DFT results

## HgZn2In2I6 (space group No. 2)
r2SCAN+rVV10 results
mean atomic volume: 36.8 Å³/atom

## Ni6Zn5Ge (space group No. 65)
r²SCAN results
ε1 at 633 nm: -5.2
ε2 at 633 nm: 12

## ordered CaCu2As1.5P0.5 (space group No. 115)
r²SCAN results
R(450 nm): 39 %
R(550 nm): 35 %
R(633 nm): 33 %
R(650 nm): 36 %

## SrCaPt (space group No. 62)
r²SCAN results
shear modulus: 19.2 GPa
tensile modulus: 50.4 GPa
Poisson's ratio σ: 0.31
volumetric mass density: 6.30 g cm⁻³
inverse volume compressibility: 44.8 GPa
AU: 0.37

## Mg3Ag7Zn2 (space group I4/mmm)
r²SCAN results
Bader partial charge averaged over Mg sites: 1.57 e
Bader partial charge averaged over Ag sites: -0.66 e
Bader partial charge averaged over Zn sites: -0.07 e

## C5H4BrNO (space group No. 33)
r2SCAN+rVV10 results
CBM effective mass: 5.60 m₀

## Ti3Mo2Co (space group No. 123)
r²SCAN results
11 component of the elastic stiffness tensor in Voigt notation: 233 GPa
12 component of the elastic stiffness tensor in Voigt notation: 157 GPa
13 component of the elastic stiffness tensor in Voigt notation: 122 GPa
33 component of the elastic stiffness tensor in Voigt notation: 272 GPa
44 component of the elastic stiffness tensor in Voigt notation: 26.0 GPa
66 component of the elastic stiffness tensor in Voigt notation: 29.1 GPa

## CaPbTi2O6 (space group No. 38)
r2SCAN shifted to the HSE06 gap results
index of refraction for a-polarized light (589 nm): 2.27
b-axis refractive index at 589 nm: 2.28
RI at 589 nm (along c): 2.28

## WPd4Pt (space group P2/m)
r²SCAN results
CIELAB lightness: 86
a* value: 1
b* coordinate in CIELAB colour space: 1
chroma C*: 1

## Ti6MnAs2 (space group No. 189)
r²SCAN results
shortest Ti–Mn bond length: 2.43 Å
shortest Ti–As bond length: 2.64 Å

## boron sulfide (space group No. 9)
HSE results
theoretical lowest direct bandgap: 3.30 eV
theoretical SOC-corrected band gap: 3.01 eV
experiment: B2S3 (phase not stated): band gap = 3.7 eV

## Cs2KMoF6 (space group No. 225)
r2SCAN+U results
mean Mo spin magnetic moment including the spin polarization it induces: 3 μB